HfSn2, thin (0001)-oriented layer, approx. thickness 13 Å, Ga instead of the outermost Sn by PBEsol → work function φ 3.58 eV
Ge3C (No. 156), (11-20) surface plane, film 3.6 angstroms in thickness by revPBE+D3(BJ) → work function φ 4.42 eV
Ti2NbN3 (No. 71), (010) surface plane, film 6.5 angstroms in thickness by LDA → work function φ 3.39 eV
Ti2SiGe (No. 12), (010) surface plane, film 9.1 angstroms in thickness by WC → work function φ 4.12 eV